Cu₂RhZn₅ in I4/mmm was studied in r²SCAN, where its mean Bader charge (Rh) equals -0.70 e, its mean Bader charge (Cu) equals -0.17 e and its mean Bader charge (Zn) equals 0.21 e.
Within r²SCAN+rVV10, BaCl₈K₆ in Fm3̄m is found to have a mean Bader charge (K) of 0.86 e, a mean Bader charge (Ba) of 1.56 e and a mean Bader charge (Cl) of -0.84 e.
VCrAlC in R3m was studied in r²SCAN, where its mean Bader charge (V) equals 0.99 e, its mean Bader charge (Cr) equals 0.62 e, its mean Bader charge (Al) equals 0.04 e and its mean Bader charge (C) equals -1.66 e.
Within r²SCAN+rVV10, InPbSe₂ in Cm is found to have a mean Bader charge (Pb) of 0.85 e, a mean Bader charge (In) of 0.86 e and a mean Bader charge (Se) of -0.86 e.
BaCa₂Pt in Cmcm was studied in r²SCAN, where its mean Bader charge (Ba) equals 0.86 e, its mean Bader charge (Ca) equals 0.89 e and its mean Bader charge (Pt) equals -2.63 e.
Within r²SCAN+rVV10, C₁₂H₁₃CdNO₆S₂ in P2₁ is found to have a mean Bader charge (N) of -1.34 e, a mean Bader charge (H) of 0.10 e, a mean Bader charge (Cd) of 1.36 e, a mean Bader charge (C) of 0.28 e, a mean Bader charge (O) of -1.31 e and a mean Bader charge (S) of 1.59 e.
Within r²SCAN, AuSrZn₃ in I4mm is found to have a mean Bader charge (Sr) of 1.42 e, a mean Bader charge (Au) of -1.16 e and a mean Bader charge (Zn) of -0.09 e.
Within r²SCAN+rVV10, C₃₆H₂₄Cl₄N₂O₈ in P1̄ is found to have a mean Bader charge (C) of 0.25 e, a mean Bader charge (H) of 0.19 e, a mean Bader charge (O) of -1.25 e, a mean Bader charge (N) of -1.39 e and a mean Bader charge (Cl) of -0.21 e.
Within r²SCAN+rVV10, C₉H₁₂N₂O₅ in P2₁ is found to have a mean Bader charge (C) of 0.68 e, a mean Bader charge (H) of 0.22 e, a mean Bader charge (O) of -1.22 e and a mean Bader charge (N) of -1.34 e.
AuLa₂O₄ in Cmce was studied in r²SCAN, where its mean Bader charge (La) equals 2.12 e, its mean Bader charge (Au) equals 0.71 e and its mean Bader charge (O) equals -1.24 e.
Within r²SCAN+rVV10, Fr₂NaSb in P6₃/mmc is found to have a mean Bader charge (Fr) of 0.60 e, a mean Bader charge (Na) of 0.76 e and a mean Bader charge (Sb) of -1.95 e.
C₄Ta₃Zr in I4/mmm was studied in r²SCAN, where its mean Bader charge (Zr) equals 1.98 e, its mean Bader charge (Ta) equals 2.00 e and its mean Bader charge (C) equals -2.00 e.
I₂Pb₃Te₂ in C2/m was studied in r²SCAN+rVV10, where its mean Bader charge (Pb) equals 0.84 e, its mean Bader charge (Te) equals -0.73 e and its mean Bader charge (I) equals -0.53 e.
BIn₂Pd₆ in Fm3̄m was studied in r²SCAN, where its mean Bader charge (Pd) equals -0.32 e, its mean Bader charge (In) equals 0.80 e and its mean Bader charge (B) equals 0.33 e.
C₄H₈N₄ in P2₁/c was studied in r²SCAN+rVV10, where its mean Bader charge (C) equals 0.52 e, its mean Bader charge (H) equals 0.16 e and its mean Bader charge (N) equals -0.84 e.
O₇RuY₃ in C222₁ was studied in r²SCAN, where its mean Bader charge (Y) equals 2.25 e, its mean Bader charge (Ru) equals 2.18 e and its mean Bader charge (O) equals -1.28 e.
Within r²SCAN, Y2ScRu in Imm2 is found to have a mean Bader charge (Y) of 0.98 e, a mean Bader charge (Sc) of 0.89 e and a mean Bader charge (Ru) of -2.81 e.
CoMnP₂Sr in I4̄m2 was studied in r²SCAN, where its mean Bader charge (Sr) equals 1.44 e, its mean Bader charge (Mn) equals 0.77 e, its mean Bader charge (Co) equals 0.18 e and its mean Bader charge (P) equals -1.19 e.
Zr10AlSnSb4 in I422 was studied in r²SCAN, where its mean Bader charge (Zr) equals 0.96 e, its mean Bader charge (Al) equals -0.85 e, its mean Bader charge (Sn) equals -1.91 e and its mean Bader charge (Sb) equals -1.71 e.
Sr5Sn2As6 in Pbam was studied in r²SCAN+rVV10, where its mean Bader charge (Sr) equals 1.43 e, its mean Bader charge (Sn) equals 0.60 e and its mean Bader charge (As) equals -1.39 e.
Ge₂SnTe₃ in Immm was studied in r²SCAN+rVV10, where its mean Bader charge (Sn) equals 0.69 e, its mean Bader charge (Ge) equals 0.44 e and its mean Bader charge (Te) equals -0.52 e.
I₅PoRa₄ in Immm was studied in r²SCAN+rVV10, where its mean Bader charge (Ra) equals 1.42 e, its mean Bader charge (Po) equals -1.52 e and its mean Bader charge (I) equals -0.83 e.
Within r²SCAN, B₃Ru₂Sc in Cmcm is found to have a mean Bader charge (Sc) of 1.63 e, a mean Bader charge (Ru) of -0.23 e and a mean Bader charge (B) of -0.39 e.
Within r²SCAN, Co₅Ir₄ in I4/mmm is found to have a mean Bader charge (Co) of 0.36 e and a mean Bader charge (Ir) of -0.45 e.